Computed values

| compound | system | method | remark | silicon 2p core-electron binding energy relative to its average inside the Si with the defect absent [eV] |
|---|---|---|---|---|
| SiO2 on Si(001) (model 2) | Si atom (bonded to 4 Si at 2.33 to 2.44 Å; 1.3 Å from the defect's centre; 1.5 Å into the Si from the interface) at an O vacancy (charge 0; 0.9 Å into the Si from the interface) in a stack | r²SCAN ΔSCF on HSE06 geometries | atoms' shifts narrowly missed their lab check; one small model of the interface; the frozen core made Si's shifts 12% too large in test molecules | -0.17 |